reaction Al(N(CH3)2)(Cp)* → Al(N(CH3)2)* + (Cp)* on Al-terminated RuAl(100) | rev-vdW-DF2 (remark: this method missed its lab check) | intrinsic activation energy of the surface step, from the adsorbed reactant: 0.46 eV
the reaction Mo(CH2CHCH2)4* → Mo(CH2CHCH2)3(CH2CHCH)* + H* on Mo(110) | RPBE//rev-vdW-DF2 (remark: the barrier may be too low, as DFT didn't follow the whole path) | intrinsic activation energy of the surface step, from the adsorbed reactant: 0.92 eV | transition-state level on the energy profile, with the gas-phase reactant as zero: 0.66 eV
scission of C₂H₆* into C₂H₅* and H* on the (011) face of IrSi terminated by Si (axes b < a < c) | RPBE//rev-vdW-DF2 (remark: the reactant is unbound in this method, so this means little) | intrinsic activation energy of the surface step, from the adsorbed reactant: 1.23 eV
Ni(CH₃C(O)CHC(CH₂)O)(acac)(ads) → Ni(acac)(ads) + CH₃C(O)CHC(CH₂)O(ads) on Ni(111), acac: acetylacetonate | rev-vdW-DF2 (remark: this method missed its lab check) | intrinsic activation energy of the surface step, from the adsorbed reactant: 0.98 eV
the reaction cyclo[CCCH(O)CHCH]* → CCHCHCH(C)O* on Ru(10-11) | rev-vdW-DF2 (remark: this method missed its lab check; the saddle has no imaginary mode on a rigid slab; DFT didn't follow the whole path) | intrinsic activation energy of the surface step, from the adsorbed reactant: 0.38 eV
decomposition of surface-bound CH₂ to surface-bound CH and hydrogen adatom on Cu(111) | RPBE//rev-vdW-DF2 | intrinsic activation energy of the surface step, from the adsorbed reactant: 1.01 eV
surface step cyclo[CH(SiI₃)CHCHCHCH]* → (Cp)* + SiI₃* on the Ru/Si-terminated CsCl-type RuSi(110) surface | RPBE//rev-vdW-DF2 | intrinsic activation energy of the surface step, from the adsorbed reactant: 1.32 eV | transition-state level on the energy profile, with the gas-phase reactant as zero: 1.37 eV
the reaction RhCp(CO)2* → Rh(CO)2* + (Cp)* on Rh(111) precovered with 5.7 NH per nm², 1.57 nm² cell | rev-vdW-DF2 (remark: this method missed its lab check on clean surfaces' barriers; the barrier may be too high, as the path starts above the reactants' lowest state; DFT didn't follow the whole path) | intrinsic activation energy of the surface step, from the adsorbed reactant: 1.05 eV | transition-state level on the energy profile, with the gas-phase reactant as zero: -1.40 eV
the reaction SiClCH3* → CH3* + SiCl* on Ni-terminated δ-Ni2Si(100) (axes b < a < c) | optB88-vdW//rev-vdW-DF2 (remark: the same calculation in rev-vdW-DF2 missed its lab check) | intrinsic activation energy of the surface step, from the adsorbed reactant: 0.83 eV
cyclo[C(CH₂CH₃)(SiH₂)CHCHCHCH](a) → cyclo[C(CH₂CH₃)(SiH)CHCHCHCH](a) + H(a) step on a NiSi₂(111) slab with Si termination | rev-vdW-DF2 (remark: this method missed its lab check) | intrinsic activation energy of the surface step, from the adsorbed reactant: 0.42 eV
reaction AlCpCl* → Al(Cp)* + Cl* on Al-terminated γ-TiAl(110) | r2SCAN+rVV10//rev-vdW-DF2 (remark: the same calculation in rev-vdW-DF2 missed its lab check; the slab's lower magnetic state isn't used) | intrinsic activation energy of the surface step, from the adsorbed reactant: 0.33 eV
reaction Sc(acac)2* → Sc(acac)* + acac* on Sc/Si-terminated ScSi(010) (axes c < a < b), acac: acetylacetonate | optB88-vdW//rev-vdW-DF2 (remark: the same calculation in rev-vdW-DF2 missed its lab check; the program warned about an electronic state; only an estimate, as no saddle converged) | intrinsic activation energy of the surface step, from the adsorbed reactant: 2.05 eV